[r2SCAN+rVV10] SrZn2Bi2 (Fmmm): magnitude of e²qQ/h at the Zn site = 16.9 MHz, position of the highest-frequency peak in the zinc NQR spectrum = 5.06 MHz, V_zz(Bi) = -52.5 ×10²¹ V/m², quadrupole asymmetry parameter for bismuth = 0.04, magnitude of e²qQ/h at the Bi site = 536 MHz, position of the highest-frequency peak in the bismuth NQR spectrum = 89.3 MHz
[r²SCAN] Sc4IrZn (F-43m): volume = 20.4 Å^3/atom
[r²SCAN] La4Cu2Au5 (P2/m): bulk modulus B_0 = 75 GPa
[r²SCAN] mu-Mo6Co7: real part of the dielectric function at 633 nm = -7.3, optical dielectric constant (imaginary part, 633 nm) = 29
[r²SCAN] Y7Fe4C9 (C2/m): 4d orbital population per Y atom (occupied states) = 2.0, band center ε_4d − E_F of occupied Y states = -2.99 eV, 3d orbital population per Fe atom (occupied states) = 6.7, band center ε_3d − E_F of occupied Fe states = -2.72 eV, 2p orbital population per C atom (occupied states) = 3.3, band center ε_2p − E_F of occupied C states = -4.03 eV
[r²SCAN] Zr5Nb (Cmmm): volume = 22.3 Å^3/atom
[HSE06] Na2GeOsO6 (P1): computed smallest direct gap = 1.83 eV
[r²SCAN] ordered Sr0.5Ca0.5F2 (R-3m): conduction-band density-of-states effective mass = 0.54 m_0, N_C (300 K) = 1e+19 per cm³, energy offset of the second conduction band from the first = 2.21 eV, hole eff. mass = 3.5 m_0, DOS effective mass m*_DOS (holes) = 9.3 m_0, effective valence band density of states (300 K) = 7.1e+20 per cm³